Formula; Case; Method; Remark; Result
a shorted capacitor of monoclinic (P21/c) Hf0.5Zr0.5O2 (001) between N-ended TiN(111) electrodes; 8 cation planes thick, ordered alloy, clamped to the polar phase's lattice, twofold axis a along the polar phase's long axis, rock-salt TiN strained to fit the film, abrupt single-domain model; PBEsol with a finer k-mesh on r2SCAN+rVV10 geometries; "the same calculation in HSE06 missed its lab check; an electrode reconstructed"; "electron barrier (mean of both interfaces) 1.66 eV; hole barrier (mean of both interfaces) 2.12 eV"
ferroelectric o-phase (Pca21) Hf0.5Zr0.5O2 (001) layer between two grounded Ta-terminated TaN (111) contacts; ordered alloy slab spanning 8 cation planes, NaCl-structure TaN constrained to the film's in-plane lattice, one domain, abrupt interfaces, 1/2 extra hydrogen per outermost cation at the top interface, P referenced to cubic fluorite and pointing away from that interface; r2SCAN+rVV10; the same calculation in HSE06 missed its lab check; "electron barrier (interface that the polarization points away from) 0.91 eV; electron barrier (interface that the polarization points toward) 1.83 eV; hole barrier (interface that the polarization points away from) 3.72 eV; hole barrier (interface that the polarization points toward) 2.80 eV"